With DFT-PBEsol, we obtain for Zr7NbNi in Fmm2 (remark: doubtful: the cell and its end members may not have kept one structure) a formation energy referenced to the I4/mmm phases of Zr8Ni and Nb8Ni of 42.24 meV/atom.